Cs3PuO4(OH)2·3H2O in C2/c / r2SCAN / cesium phonon band centre: 61 cm^-1 / plutonium phonon band centre: 155 cm^-1 / oxygen phonon band centre: 356 cm^-1 / hydrogen phonon band centre: 1662 cm^-1
ordered AgAlSe0.5S1.5 in C2 / r2SCAN / silver phonon band centre: 68 cm^-1 / aluminum phonon band centre: 323 cm^-1 / selenium phonon band centre: 154 cm^-1 / sulfur phonon band centre: 260 cm^-1
B2S3 (boron trisulfide) in P21/c / r2SCAN+rVV10 / boron phonon band centre: 647 cm^-1 / sulfur phonon band centre: 280 cm^-1
CaMgAu in Pnma / r2SCAN / calcium phonon band centre: 152 cm^-1 / magnesium phonon band centre: 204 cm^-1 / gold phonon band centre: 66 cm^-1
CaZr4(PO4)6 in R-3 / r2SCAN / calcium phonon band centre: 167 cm^-1 / zirconium phonon band centre: 235 cm^-1 / phosphorus phonon band centre: 655 cm^-1 / oxygen phonon band centre: 500 cm^-1
Ba5P9 in Fdd2 / r2SCAN+rVV10 / barium phonon band centre: 81 cm^-1 / phosphorus phonon band centre: 237 cm^-1
Cs2Se3 in Cmc21 / r2SCAN+rVV10 / cesium phonon band centre: 58 cm^-1 / selenium phonon band centre: 117 cm^-1
AlSbSe4 in C2/m / r2SCAN+rVV10 / mean vibrational frequency: 156 cm^-1 / Θ_D from the first moment of the phonon DOS: 299 K / width of the largest phonon bandgap: 0 cm^-1 / energy of zero-point lattice vibrations: 29.0 meV atom⁻¹ / specific heat capacity at constant volume c_V (T = 298 K): 0.305 kJ/(kg K)